Pb3GeS4 (space group R3m) was studied in HSE06, where its theoretical E<sub>g</sub>^dir equals 0.69 eV, its calculated density equals 6.55 g/cc and its E<sub>compound</sub> − E<sub>competing</sub> phases equals 35 meV per atom.
intermetallic BaMg<sub>2</sub>Au<sub>2</sub> (space group I4/mmm) was studied in r2SCAN, where its calculated density equals 7.62 g/cc, its E<sub>compound</sub> − E<sub>competing</sub> phases equals -17 meV per atom, its cohesion energy equals 3.11 eV atom⁻¹ and its electronic density of states at the Fermi level N(E<sub>F</sub>) equals 0.42 per eV per atom.